Crystal  System  Functional  Remark  Result
fluorinated wurtzite ZnO(10-10) with 11.9 F/nm²  reaction Zn(hfac)2* → Zn vacancy + Zn(hfac)2(g) at a top Zn atom (originally bonded to 4 F and 1 O), 1.34 nm² supercell  RPBE//r2SCAN+rVV10  not checked against measurements; a structure isn't fully relaxed; the surface is metastable, as it has a lower form  energy to desorb the etch product -1.52 eV
subsurface interstitial B under the Ru/Si-terminated CsCl-type RuSi(110) surface  energetically most favourable site 2.15–4.3 Å into the slab, at 1.4 B atoms per square nanometre  rev-vdW-DF2  -  largest shift in a host atom's position 0.51 Å; host strain energy E_strain 1.62 eV